With binary-encounter-Bethe (BEB) theory on Hartree-Fock orbitals with an ωB97M-V threshold, we obtain for gaseous SiCpF (name: (cyclopentadienyl)fluorosilicon) (remark: not checked against measurements) a maximum total EI cross section of 14.4 Å² and an electron energy at the peak of the ionisation cross section of 74 eV.
Calculations on gaseous NbF2Cl (name: chlorodifluoroniobium) with binary-encounter-Bethe (BEB) theory on Hartree-Fock orbitals with an ωB97M-V threshold (remark: not checked against measurements; Hartree-Fock's electronic state may differ from DFT's) yield a maximum total EI cross section of 8.86 Å² and an electron energy at the peak of the ionisation cross section of 88 eV.
Calculations on gaseous SiFBr2I (name: dibromofluoroiodosilane) with binary-encounter-Bethe (BEB) theory on Hartree-Fock orbitals with an ωB97M-V threshold (remark: not checked against measurements) yield a maximum total EI cross section of 15.3 Å² and an electron energy at the peak of the ionisation cross section of 66 eV.
With binary-encounter-Bethe (BEB) theory on Hartree-Fock orbitals with an ωB97M-V threshold, we obtain for gaseous HfCl3(SMe) (name: trichloro(methanethiolato)hafnium) (remark: not checked against measurements; Hartree-Fock's electronic state may differ from DFT's) a maximum total EI cross section of 18.5 Å² and an electron energy at the peak of the ionisation cross section of 70 eV.
With binary-encounter-Bethe (BEB) theory on Hartree-Fock orbitals with an ωB97M-V threshold, we obtain for gaseous 4-ClC6H4NH2 (name: 4-chloroaniline) a maximum total EI cross section of 17.5 Å².
Calculations on gaseous RuCl2(CO)2 (name: dicarbonyldichlororuthenium) with binary-encounter-Bethe (BEB) theory on Hartree-Fock orbitals with an ωB97M-V threshold (remark: not checked against measurements; Hartree-Fock's electronic state may differ from DFT's) yield a maximum total EI cross section of 15.5 Å² and an electron energy at the peak of the ionisation cross section of 82 eV.
With binary-encounter-Bethe (BEB) theory on Hartree-Fock orbitals with an ωB97M-V threshold, we obtain for gaseous B(NH2) (name: amidoboron) (remark: not checked against measurements) a maximum total EI cross section of 4.62 Å² and an electron energy at the peak of the ionisation cross section of 69 eV.
With binary-encounter-Bethe (BEB) theory on Hartree-Fock orbitals with an ωB97M-V threshold, we obtain for gaseous Si2H6 (name: disilane) (remark: not checked against measurements) a maximum total EI cross section of 8.89 Å² and an electron energy at the peak of the ionisation cross section of 60 eV.
Calculations on gaseous SbH2(SiH3) (name: dihydrido(silyl)antimony) with binary-encounter-Bethe (BEB) theory on Hartree-Fock orbitals with an ωB97M-V threshold (remark: not checked against measurements) yield a maximum total EI cross section of 10.1 Å² and an electron energy at the peak of the ionisation cross section of 55 eV.
Calculations on gaseous BMe3(AsH3) (name: (arsine)trimethylboron) with binary-encounter-Bethe (BEB) theory on Hartree-Fock orbitals with an ωB97M-V threshold (remark: not checked against measurements) yield a maximum total EI cross section of 15.9 Å² and an electron energy at the peak of the ionisation cross section of 68 eV.
With binary-encounter-Bethe (BEB) theory on Hartree-Fock orbitals with an ωB97M-V threshold, we obtain for gaseous MoCl4(NMe2) (name: tetrachloro(dimethylamido)molybdenum) (remark: not checked against measurements; Hartree-Fock's electronic state may differ from DFT's) a maximum total EI cross section of 23.6 Å² and an electron energy at the peak of the ionisation cross section of 74 eV.
Calculations on gaseous Mg(thd) (name: (2,2,6,6-tetramethyl-3,5-heptanedionato)magnesium) with binary-encounter-Bethe (BEB) theory on Hartree-Fock orbitals with an ωB97M-V threshold (remark: not checked against measurements) yield a maximum total EI cross section of 31.1 Å² and an electron energy at the peak of the ionisation cross section of 76 eV.
With binary-encounter-Bethe (BEB) theory on Hartree-Fock orbitals with an ωB97M-V threshold, we obtain for gaseous GaH(OiPr) (name: hydrido(isopropoxo)gallium) (remark: not checked against measurements) a maximum total EI cross section of 12.7 Å² and an electron energy at the peak of the ionisation cross section of 78 eV.
Calculations on gaseous CCl2I2 (name: dichlorodiiodomethane) with binary-encounter-Bethe (BEB) theory on Hartree-Fock orbitals with an ωB97M-V threshold (remark: not checked against measurements) yield a maximum total EI cross section of 17.6 Å² and an electron energy at the peak of the ionisation cross section of 62 eV.
Calculations on gaseous TaCl4(dmp) (name: tetrachloro(3-dimethylaminopropyl)tantalum) with binary-encounter-Bethe (BEB) theory on Hartree-Fock orbitals with an ωB97M-V threshold (remark: not checked against measurements; Hartree-Fock's electronic state may differ from DFT's) yield a maximum total EI cross section of 30.3 Å² and an electron energy at the peak of the ionisation cross section of 75 eV.
Calculations on gaseous CHFClBr (name: bromochlorofluoromethane) with binary-encounter-Bethe (BEB) theory on Hartree-Fock orbitals with an ωB97M-V threshold (remark: not checked against measurements) yield a maximum total EI cross section of 9.44 Å² and an electron energy at the peak of the ionisation cross section of 77 eV.
Calculations on gaseous TeCl(OiPr) (name: chloro(isopropoxo)tellurium) with binary-encounter-Bethe (BEB) theory on Hartree-Fock orbitals with an ωB97M-V threshold (remark: not checked against measurements) yield a maximum total EI cross section of 16.8 Å² and an electron energy at the peak of the ionisation cross section of 72 eV.
Calculations on gaseous NiBr(NH2) (name: amidobromonickel) with binary-encounter-Bethe (BEB) theory on Hartree-Fock orbitals with an ωB97M-V threshold (remark: not checked against measurements; its ionization threshold is unsure; Hartree-Fock's electronic state may differ from DFT's) yield a maximum total EI cross section of 9.30 Å² and an electron energy at the peak of the ionisation cross section of 72 eV.
With binary-encounter-Bethe (BEB) theory on Hartree-Fock orbitals with an ωB97M-V threshold, we obtain for gaseous Sc(NH2) (name: amidoscandium) (remark: not checked against measurements; its ionization threshold is unsure; Hartree-Fock's electronic state may differ from DFT's) a maximum total EI cross section of 7.84 Å² and an electron energy at the peak of the ionisation cross section of 55 eV.
Calculations on gaseous HfOI2 (name: diiodooxohafnium) with binary-encounter-Bethe (BEB) theory on Hartree-Fock orbitals with an ωB97M-V threshold (remark: not checked against measurements; Hartree-Fock's electronic state may differ from DFT's) yield a maximum total EI cross section of 14.9 Å² and an electron energy at the peak of the ionisation cross section of 62 eV.
Calculations on gaseous RuH2Cl (name: chlorodihydridoruthenium) with binary-encounter-Bethe (BEB) theory on Hartree-Fock orbitals with an ωB97M-V threshold (remark: not checked against measurements; Hartree-Fock's electronic state may differ from DFT's; a species has a lower, rearranged form) yield a maximum total EI cross section of 9.49 Å² and an electron energy at the peak of the ionisation cross section of 72 eV.
With binary-encounter-Bethe (BEB) theory on Hartree-Fock orbitals with an ωB97M-V threshold, we obtain for gaseous TaF5(PMe3) (name: pentafluoro(trimethylphosphine)tantalum) (remark: not checked against measurements; Hartree-Fock's electronic state may differ from DFT's) a maximum total EI cross section of 18.2 Å² and an electron energy at the peak of the ionisation cross section of 97 eV.
With binary-encounter-Bethe (BEB) theory on Hartree-Fock orbitals with an ωB97M-V threshold, we obtain for gaseous GeS (name: germanium monosulfide) a maximum total EI cross section of 7.79 Å².
Calculations on gaseous SiMe2(tBu) (name: (tert-butyl)dimethylsilicon) with binary-encounter-Bethe (BEB) theory on Hartree-Fock orbitals with an ωB97M-V threshold (remark: not checked against measurements) yield a maximum total EI cross section of 20.1 Å² and an electron energy at the peak of the ionisation cross section of 70 eV.